Simulation summary

Q: What does PET-OMAD-S (machine-learned potential) give for Ge7Si (P3m1) (-0.75% uniaxial strain along [11-20])?
A: The volume per atom is 22.3 A^3/atom.